First-principles data

As3PTeS4 (P-1, #2)
functional: r2SCAN+rVV10
net spin moment: 0.00 μB per atom

BiOF (bismuth oxyfluoride) (P63mc, #186)
functional: DFT (r2SCAN)
net spin moment: 0.00 μB per atom

K2MoCl6 (Fm-3m)
functional: DFT (PBE)
maximum atomic magnetic moment μ_max: 1.33 Bohr magnetons
saturation magnetization: 0.09 T
modulus of the electron spin polarization P(EF): 100 %
energetic preference for ferromagnetism over the lowest-lying alternative ordering: 32 meV per magnetic atom

Li2Mg3SnTe2 (P3m1, #156)
functional: DFT (r2SCAN)
cell volume per atom: 27.3 Å³/atom

Dy3NiPd2Sn3 (P-62m, #189)
functional: DFT (PBE)
E_form: -0.86 eV/atom

CsAsS2 (P21/c)
functional: DFT (r2SCAN)
density ρ: 3.14 g/cm^3
energy relative to competing phases: 46 meV atom⁻¹
cohesive energy: 3.12 eV/atom

Na2PtC2 (P-3m1, #164)
functional: hybrid DFT (HSE06)
computed energy gap: 0.91 eV

Ta3Fe2Si3 (Cmcm, #63)
functional: DFT (r2SCAN)
cell volume per atom: 13.7 Å³/atom

GdAcO3 (Pnma, #62)
functional: DFT (PBEsol)
αK_T (PBEsol, 300 K): 2.62 MPa/K

Sr5CaSn3 (Imm2, #44)
functional: DFT (PBE)
net spin moment: 0.00 μB per atom

Ag2ZnI4 (silver tetraiodozincate) (I-42m, #121)
functional: HSEsol
E_form: -0.52 eV/atom

PrCo3B2 (P6/mmm)
functional: DFT (PBE)
density ρ: 8.21 g/cm^3
energy relative to competing phases: 62 meV atom⁻¹
density of states at the Fermi level: 0.58 per eV per atom